DFT results

Formula & Symmetry & System & Functional & Remark & Result \\
\hline
α-cristobalite SiO2(101) with 4.9 single silanols per nm² & - & N atom (in a molecule with no bond to the surface; bonded to 2 C and Si; accepting an H bond from O) of intact adsorbed SiMe3(NEt2), coverage 0.61 per nm² & r²SCAN ΔSCF on r²SCAN+rVV10 geometries & not checked against measurements & core-level N 1s binding-energy shift (relative to N bonded to 2 C and Si in gaseous SiMe3(NEt2)) 0.59 eV; initial-state part of the N 1s shift (relative to N bonded to 2 C and Si in gaseous SiMe3(NEt2)) 1.32 eV; final-state (screening) part of the N 1s shift (relative to N bonded to 2 C and Si in gaseous SiMe3(NEt2)) -0.73 eV \\
β-Si3N4 & P63/m & C on N's site next to Ge on Si's site, charge +1, on the N site with 3 Si at 1.73 Å, atom: N with 2 Si at 1.72 to 1.73 Å and 1 Ge at 1.82 Å, 1.8 Å from the defect & r²SCAN ΔSCF & such values missed their lab check & nitrogen 1s core-electron binding energy minus its value at the same site in the defect-free lattice 0.48 eV; N 1s BE shift referenced to the mean over N sites in the pristine host 0.58 eV; initial-state contribution to the N 1s core-level shift relative to the same site in the perfect crystal 0.69 eV; final-state contribution to the N 1s core-level shift relative to the same site in the perfect crystal -0.21 eV \\
bare Ru(0001) surface & - & N atom (bonded to 2 C and Hf, and to Ru of the surface; one of 3 alike) of intact adsorbed Hf(NMe2)4, adsorbate coverage of 0.99 per nm² & r²SCAN ΔSCF on r²SCAN+rVV10 geometries & not checked against measurements & N 1s core-electron binding energy shift (ΔCEBE) from N attached to 2 C and one Hf in an isolated Hf(NMe2)4 molecule after adding the work function of the surface without adsorbate 0.78 eV; initial-state term of the nitrogen 1s core-level shift (CLS) after adding the adsorbate-free surface's work function, taking nitrogen bonded to 2 C and Hf in an isolated Hf[N(CH₃)₂]₄ molecule as zero 3.07 eV; final-state (screening) part of the N 1s shift (relative to N bonded to 2 C and Hf in gaseous Hf(NMe2)4, after adding the adsorbate-free surface's work function) -2.29 eV \\
alpha-GaN & - & vacancy–F defect pair (Va_Ga–Fᵢ), charge -2, atom: N with 3 Ga at 1.84 Å, 2.6 Å from the defect & r²SCAN ΔSCF & such values missed their lab check & N 1s core-level shift relative to the perfect crystal -2.28 eV; N 1s BE shift due to initial-state effects, relative to the perfect lattice -2.34 eV; ΔEB(N 1s) due to final-state effects (vs. the pristine host) 0.06 eV \\
hydroxylated monoclinic HfO2(-111), with 2.3 terminal OH and 2.3 bridging OH per nm² & - & N atom (bonded to 3 C, and to Hf of the surface) of intact adsorbed NEt3, coverage 0.76 per nm² & HSE06 ΔSCF on r²SCAN+rVV10 geometries & not checked against measurements & core-level N 1s binding-energy shift (relative to N bonded to 3 C in gaseous NEt3) 0.43 eV \\
bare Mo(110) surface & - & N atom (in C8H24N4Ta; bonded to 2 C and Ta, and to Mo of the surface; one of 3 alike) of the adsorbed product of the step Ta(NMe2)5 → Ta(NMe2)4* + NMe2*, adsorbate coverage of 0.89 per nm² & r²SCAN ΔSCF on r²SCAN+rVV10 geometries & not checked against measurements; the product may have lower forms & N 1s XPS chemical shift vs. the mean for inequivalent N atoms bonded to 2 C and Ta in gas-phase Ta[N(CH3)2]5 (adsorbate-free surface work function added) 0.97 eV; initial-state part of the N 1s shift (relative to N bonded to 2 C and Ta in gaseous Ta(NMe2)5, the mean over its unlike such atoms, after adding the adsorbate-free surface's work function) 3.01 eV; final-state (screening) part of the N 1s shift (relative to N bonded to 2 C and Ta in gaseous Ta(NMe2)5, the mean over its unlike such atoms, after adding the adsorbate-free surface's work function) -2.04 eV \\
SiO2 on Si3N4 & - & N atom (bonded to 3 Si at 1.71 to 1.76 Å; 1.8 Å from the defect's centre; 2.2 Å into the amorphous Si3N4 from the interface) at a Si dangling bond (backed by two N and one O) (charge +1; 1.9 Å into the amorphous Si3N4 from the interface) in a stack & PBEsol ΔSCF on HSE06 geometries & atoms' shifts narrowly missed their lab check; one small model of the interface & ΔBE(N 1s) vs. the interior mean of defect-free amorphous Si₃N₄ 1.31 eV; initial-state N 1s CLS vs. the mean line of the defect-free a-Si₃N₄ interior 1.19 eV; final-state contribution to the N 1s core-level shift relative to the mean line inside defect-free amorphous Si₃N₄ 0.12 eV \\